Calculated properties

crystal & space group & functional & G [GPa] & elastic modulus (E) [GPa] \\
\hline
NiSr$_{6}$ & Cmcm & PBEsol & 9 & 21 \\